First-principles data

1. Pt3Sc3Si2 (#63): DFT (r2SCAN) magnetic moment 0.00 μB per atom
2. In2Zn2Se5 (#82): r2SCAN+rVV10 crystal density 5.40 g/cc, formation energy with respect to competing phases 6 meV/atom, cohesive energy of the solid 3.21 eV/atom
3. MnLaN2 (#5): DFT (r2SCAN) mean atomic volume 14.8 Å3/atom
4. AlCdCuTe3 (#17), ISPIN = 1: r2SCAN+rVV10 mean atomic volume 29.4 Å3/atom